| Compound | Case | Functional | Remark | Result |
|---|---|---|---|---|
| Ca + Ge system (two neutral atoms in free space) | lowest state found, referenced to the free atoms | scalar-relativistic CCSD(T) | not checked against measurements | interaction energy (1.1 Å apart) 71.31 eV; interaction energy (1.2 Å apart) 47.31 eV; interaction energy (1.3 Å apart) 31.64 eV; interaction energy (1.4 Å apart) 21.43 eV; interaction energy (1.5 Å apart) 14.72 eV; interaction energy (1.6 Å apart) 10.25 eV |
| non-crystalline InGaZnO4 | Zn atom (neighbours O at 1.97, 2.09, 2.13 and 2.16 Å; H at 1.65 Å; nearest metal Zn at 3.03 Å; 1.65 Å from the defect) at an O vacancy holding one H (charge +1; as H on metal; the missing O was bonded to 2 Ga and 1 Zn; nearest metals Zn at 2.2 Å, Ga at 2.2 Å, Ga at 2.4 Å, Zn at 2.8 Å and Ga at 3.2 Å) | LAK on r2SCAN geometries | such values missed their lab check; a learned potential made the glass | quadrupole coupling C_Q of ⁶⁷Zn -8.1 MHz; field-gradient asymmetry η 0.41 |
| CH3NC* + O* → CH2NC* + OH* on Mo(110) | - | rev-vdW-DF2 | - | C-H distance in the transition state (breaking bond) 1.59 Å; H-O distance in the transition state (forming bond) 1.11 Å; magnitude of the transition state's imaginary frequency (rigid slab) 794 cm-1; net Bader charge on the adsorbate in the transition state -1.74 e; zero-point correction to the forward barrier -0.13 eV |
| a-InGaZnO (In:Ga:Zn = 1:3:2) | Ga atom (neighbours O at 1.85, 1.86 and 1.87 Å; nearest metal Zn at 2.74 Å; 2.48 Å from the defect) with the most spin in its sphere at an O vacancy holding one H (charge 0; as H on metal; the missing O was bonded to 3 Ga; nearest metals Ga at 1.9 Å, Ga at 1.9 Å, Ga at 2.5 Å, Ga at 3.3 Å and Ga at 3.3 Å) | LAK on r2SCAN geometries | not checked against measurements; a learned potential made the glass; the isotropic part lacks core polarization; this form is never the stable one in HSE06 | isotropic ⁶⁹Ga hyperfine coupling 1759 MHz; principal ⁶⁹Ga hyperfine value (smallest in size) 1687 MHz; principal ⁶⁹Ga hyperfine value (middle in size) 1691 MHz; principal ⁶⁹Ga hyperfine value (largest in size) 1899 MHz |
| polar orthorhombic (Pca21) Hf0.5Zr0.5O2 with Gd on 6.25% of the cation sites and compensating vacancies on 1.56% of the O sites | clamped to the polar phase's (001) plane at 0% biaxial strain, in its own lowest orientation, one quasi-random Hf15Zr15Gd2O63 cell | r2SCAN+rVV10 | not checked against measurements; 4f levels left out | calculated band gap (counting any defect levels) 3.8 eV |
| fluorinated (-111) surface of monoclinic HfO2 with 18.3 F atoms per nm² | top Hf atom (originally bonded to already come out onto the surface, 6.3 Å from its site, and has 6 F) carrying 1 HCOO (the surface has 1 F fewer), reconstructed surface, 1.31 nm² cell | r2SCAN+rVV10 | the surface has many rebuilt forms, and lower ones may exist; the surface is metastable, as it has a lower form | Bader charge of the Hf atom 2.86 e; total Bader charge of the ligands -0.66 e; outward displacement of the Hf atom -0.33 Å; length of the Hf atom's shortest bond to the surface 2.11 Å; number of the Hf atom's remaining bonds to the surface 3 |
| clean GaN(0001)-(2×2) surface with Ga adatoms | reaction HCl(g) → Cl* + H* (dissociative adsorption; Cl goes to the Ga adatom and H to the Ga rest atom) at an adatom and the nearest rest atom (bare Ga and bare Ga), surface supercell of 1.05 nm² | r2SCAN+rVV10 | not checked against measurements | adsorption energy before reaction (negative if bound) -0.26 eV; reaction energy (from the separated reactants to the product) -2.06 eV |
| surface dissociation step C2H6* + * → C2H5* + H* on Al/Co-terminated CoAl(110) | - | RPBE//rev-vdW-DF2 | the reactant is unbound in this method, so this means little | activation barrier from the adsorbed reactant 0.89 eV |